Computed values

SiCl4/Rh(211) | r2SCAN+rVV10//rev-vdW-DF2 (remark: the same calculation in rev-vdW-DF2 missed its lab check on binding energies; the slab's lower magnetic state isn't used) | harmonic free energy of adsorption at 10 Pa (200 °C): 0.11 eV | harmonic free energy of adsorption at 10 Pa (300 °C): 0.34 eV | harmonic free energy of adsorption at 10 Pa (400 °C): 0.57 eV
RuCp2 adsorbed on bare cubic TaN(100), distorted, intact molecule, surface coverage 0.65 nm^-2 | r2SCAN+rVV10 (remark: this method missed its lab check; the thin slab distorts; the surface is metastable, as it has a lower form) | adsorption energy (negative if bound): -0.89 eV
Hf2Ga in I4/mcm, r2SCAN structure | PBEsol | ballistic conductance per area (across the (001) plane): 0.753 ×10¹⁵ S/m² | ballistic conductance per area (across the (100) plane): 0.529 ×10¹⁵ S/m² | ballistic conductance per area (across the (110) plane): 0.523 ×10¹⁵ S/m² | ballistic conductance per area (across the (101) plane): 0.722 ×10¹⁵ S/m² | ballistic conductance per area (across the (111) plane): 0.685 ×10¹⁵ S/m²
germanium (Ge), substitutional Se atom (SeGe), defect charge +1, spin magnetic moment 1 μ_B | r²SCAN (remark: sensitive to a small gap between the defect's levels) | stretching force constant between Se and Ge (the nearest Ge): 2.6 eV/Å² | stretching force constant between Se and Ge (the 2nd to 4th nearest Ge): 1.7 eV/Å²
hydroxylated (101) face of α-cristobalite SiO2 with 4.9 OH nm⁻² present as single silanols, band of the antisymmetric deformation of SiH3 bonded to O (2 modes per cell) at the reacting site after the step Hf-O-H* + SiH3(NiPr2) → Hf-O-SiH3* + HNiPr2 (earlier: HfCl4 binds at O-H and loses Cl as HCl, then H2O replaces the grafted group's Cl with OH, releasing HCl (three times)), computational cell 1.6 nm² in area | r2SCAN+rVV10 (remark: such values missed their lab check in r2SCAN+rVV10; the product may have lower forms) | harmonic wavenumber (intensity-weighted mean): 963 cm-1 | harmonic wavenumber with D in place of H: 697 cm-1
Cl-covered Si(111), reaction P(SiH3)3(g) + Cl* → P(SiH3)2* + SiH3Cl(g) (exchange with a surface group; the two bonds swap partners) at a surface Si atom, 1.15 nm² cell | transition-state theory on r2SCAN+rVV10 (remark: not checked against measurements) | log10 of the rate constant of crossing the barrier in s⁻¹ (from the adsorbed state, 800 °C): -6.1 | log10 of the rate constant of crossing the barrier in s⁻¹ (from the adsorbed state, 1000 °C): -3.8
zinc monoxide (ZnO), N substituting for O next to a missing O atom (NO–VO), charge 0, spin 1/2, about Cs symmetry, nucleus: O with 4 Zn at 1.95 to 1.99 Å, 1.95 Å from the atom with the most spin, mean of 2 alike | r2SCAN on HSE06 geometries (remark: this charge is never the stable one; in a test radical the isotropic part was over 25% off the all-electron value) | isotropic ¹⁷O hyperfine coupling a: -22.8 MHz | axial ¹⁷O hyperfine coupling b (A∥ = a + 2b): -4.38 MHz
interstitial H segregated to the Al3Sc(111)/α-quartz SiO2(0001) interface with O termination of the SiO2, A = 0.87 nm² per solute, coincidence lattice of 3:4 surface meshes, azimuthal rotation 30°, SiO2 strained by 1.7% and 1.7% | PBEsol (remark: the same calculation in r2SCAN missed its lab check; an idealized interface, with no sites tried inside the SiO2; the partner has distorted; a lower structure may exist; the conductor would break within itself first; the fracture surfaces are metastable; the bare oxygen-rich face may have a lower form) | Rice-Wang change in the work of separation per solute atom (negative if embrittling) (solute on the Al3Sc fracture surface): -0.05 eV
bare (0001)-oriented ruthenium surface, C atom (in C11H13Hf; bonded to H, 2 C and Hf, and to Ru of the surface; one of 2 alike) of reacted HfCp2Me2 (split into C11H13Hf (on Ru) and CH3 (on Ru)), coverage 0.99 × 10¹⁴ cm⁻² | PBEsol ΔSCF on r2SCAN+rVV10 geometries (remark: its lab check passed, but had no case like this; other products may be lower) | core-level C 1s binding energy (from the Fermi level, calibrated to one measured line): 284.65 eV
amorphous In-Ga-Zn oxide (In:Ga:Zn = 3:1:1), defect-free, quenched sample 3 | LAK ΔSCF on r2SCAN geometries (remark: such values missed their lab check; a learned potential made the glass) | change in the mean binding-energy difference O 1s less In 3d (relative to crystalline In2O3): 0.02 eV | change in the mean binding-energy difference O 1s less Ga 2p (relative to crystalline β-Ga2O3): -0.42 eV | change in the mean binding-energy difference O 1s less Zn 2p (relative to crystalline ZnO): -0.43 eV
indium gallium zinc oxide (InGaZnO4) in P2/m, S substituting for O (SO), Ga/Zn row ordering, q = 0, O site with d(Ga–O) = 1.94 Å (×1) and d(In–O) = 2.21–2.23 Å (×3) | r²SCAN | Bader charge of O (one atom 4.6 Å from the defect's centre): -1.30 e | Bader charge of O (one atom 5.2 Å from the defect's centre): -1.30 e | Bader charge of O (mean over 3 atoms 5.3 Å from the defect's centre): -1.30 e | Bader charge of O (one atom 5.4 Å from the defect's centre): -1.30 e
a-Si3N4 surface bearing 4.3 NH2 groups and 4.3 NH groups per nm², reaction SiH2I2 → SiH2I* + I*, 1.16 nm² of surface per supercell | rev-vdW-DF2//r2SCAN+rVV10 (remark: not checked against measurements; its edge-sharing tetrahedra may be unusually reactive; one patch of a glass that a learned potential made; the slab has a lower form) | reaction energy (from the separated reactants to the adsorbed products): -0.90 eV
tricarbonyl(2,3-dimethylbutadiene)ruthenium adsorbed on bare W(110), coverage 0.88 per nm², reacted: split into RuC8H10O2 (on W) and CO (on W), 1 Ru-C bond opened | r2SCAN+rVV10 (remark: this method missed its lab check; other products may be lower) | reactive adsorption energy from the gas (negative if exothermic): -6.02 eV
IrAl in Pm-3m, P trapped at a vacancy of Al, P next to 8 Ir and 6 Al | r²SCAN (remark: the real crystal is probably full of vacancies, unlike this ideal one) | Bader charge of P: 0.10 e | Bader volume of P: 11.8 Å³
HfF3(OH2) + F channel of gas-phase HfF4(OH2) dissociation | r2SCAN-D4//ωB97X-D3(BJ) (remark: not checked against measurements) | bond dissociation energy at 0 K: 6.95 eV
hydroxylated alpha-Al2O3 (0001) carrying 15.3 × 10¹⁴ bridging OH/cm², band of the bend of OH bonded to two Al (the 3rd highest in wavenumber of 3 such; one mode per cell) at the reacting site before the step O-H* + MoCl5 → O-MoCl4* + HCl, computational cell 1.4 nm² in area | PBEsol (remark: such values missed their lab check in r2SCAN+rVV10; less sure, as it couples to atoms that were held) | harmonic wavenumber: 737 cm-1
Cu2Cd Laves phase in P63/mmc | LAK (remark: not checked against measurements) | ballistic conductance per area (across the (0001) plane): 0.686 ×10¹⁵ S/m² | ballistic conductance per area (across the (10-10) plane): 0.789 ×10¹⁵ S/m² | ballistic conductance per area (across the (11-20) plane): 0.818 ×10¹⁵ S/m² | ballistic conductance per area (across the (10-11) plane): 0.780 ×10¹⁵ S/m² | ballistic conductance per area (mean over all planes): 0.777 ×10¹⁵ S/m²
C at the Σ17 (530)[001] symmetrical tilt grain boundary in body-centred cubic Mo, 1 solute atom per 0.87 nm² | RPBE (remark: the same calculation in r2SCAN missed its lab check) | segregation energy from an interstitial site in bulk Mo (negative if bound) (most stable site): -2.02 eV
h-BN-like Al0.67Sc0.33N with 8.33% Gd substitution on the cation sublattice, layers constrained to be planar, relaxed lattice parameters and positions (zero stress), one Al28Sc16Gd4N48 SQS, no configurational averaging | r2SCAN+rVV10 (remark: not checked against measurements) | energy relative to the wurtzite phase: 105.7 meV per formula unit
an isolated pair of neutral Se and La atoms, lowest electronic state found, head-on collision, by centre-of-mass energy | scalar-relativistic LDA (remark: not checked against measurements) | distance of closest approach (at 1 eV): 1.857 Å | distance of closest approach (at 3 eV): 1.807 Å | distance of closest approach (at 10 eV): 1.680 Å | distance of closest approach (at 30 eV): 1.484 Å | distance of closest approach (at 100 eV): 1.199 Å | distance of closest approach (at 300 eV): 0.928 Å
HF-induced Si–C bond rupture in Si(OH)F2-CH2SiH3 (a molecular model of SiC or SiCO) in aqueous media, associative attack at 1 molar etchant, with 3 more water molecules included explicitly | PBE0-D3(BJ)/SMD//B3LYP-D4 (remark: this method missed its lab check; the change with temperature is unreliable) | log10 of the Eyring rate per bond in s⁻¹ (80 °C, 1 mol/L of etchant): -10.0
O vacancy near the SiO2/4H-SiC interface on the polar basal-plane faces, 5.2 Å into the amorphous SiO2 from interface 1, the Si face, (0001), of 4H-SiC against SiO2, total charge 0, reaction: Si-Si + H2 → Si-H + H-Si | HSE06 (remark: one path at one site in one model; not checked against measurements) | forward barrier: 2.02 eV | reverse barrier: 3.35 eV | reaction energy (final less initial state): -1.33 eV
wurtzite GaN with 12.5% Zn and 12.5% Ti on the cation sublattice, 0 GPa, one Ga36Zn6Ti6N48 quasirandom supercell, spatially uniform +P to −P switching through P6_3/mmc | PBEsol (remark: the same calculation in r2SCAN+rVV10 missed its lab check; real films switch at far lower fields) | intrinsic coercive field from the path's steepest slope (forward): 26.8 MV/cm | intrinsic coercive field from the path's steepest slope (backward): 27.7 MV/cm
deprotonation of [Pd(C2H3N3)(H2O)3]²⁺ in water to give [Pd(C2H3N3)(OH)(H2O)2]⁺ and H⁺, ligand, in any protonation state: 1,2,4-triazole | PBE0-D3(BJ)/SMD//B3LYP-D4 with 12 explicit outer waters (remark: the same calculation in ωB97M-V/SMD missed its lab check; the method's mean absolute error on like measurements is 2.2 log units) | pKa at 25 °C: 3.6